Calculated properties

SrRu2Si2 (space group I4/mmm) by DFT (PBEsol) => bulk resistivity at room temperature 26.7 uOhm cm